DFT results

## Pb$_4$SnSe$_2$Te$_3$ (space group Cm), neutral Pb-on-Se antisite (PbSe) (next to 4 Pb and 2 Sn), 30-atom simulation cell
r²SCAN results
mean outward shift of the defect site's first shell of neighbours: 0.054 Å
largest shift of a host atom: 0.330 Å

## HfMn5O6 (space group P-6)
SOGGA11 results
remark: not the ground state
net magnetic moment: 1.92 μB/atom